Simulation summary

According to PBEsol, C15 Cr2Nb ((001) in-plane biaxial strain of +0.5%) has a density of electronic states g(E) within roughly 0.2 eV on either side of the Fermi level of 1.162 states/eV per atom, an E_strained − E_unstrained of 0.544 meV per atom and a mean in-plane stress σ_∥ (positive = tensile) of 1.280 GPa.

According to HSE06, Rh6Y2BC [Fm-3m] has a density of electronic states g(E) within roughly 0.2 eV on either side of the Fermi level of 0.384 states/eV per atom.